crystal	space group	case	method	defect formation energy ΔH<sub>D</sub>,q (q = +2, E<sub>F</sub> = E<sub>V</sub>) [eV]	defect formation energy ΔH<sub>D</sub>,q (q = +1, E<sub>F</sub> = E<sub>V</sub>) [eV]	defect formation energy ΔH<sub>D</sub>,q (q = 0, E<sub>F</sub> = E<sub>V</sub>) [eV]	defect formation energy ΔH<sub>D</sub>,q (q = -1, E<sub>F</sub> = E<sub>V</sub>) [eV]	defect formation energy ΔH<sub>D</sub>,q (q = -2, E<sub>F</sub> = E<sub>V</sub>) [eV]
CdZn<sub>2</sub>Te<sub>3</sub>	Cc	Te on the Cd site (TeCd), Δμ at the growth limit of lowest defect ΔH<sub>f</sub>	r2SCAN+rVV10 with HSE06 band edges	1.13	1.24	1.79	3.13	4.63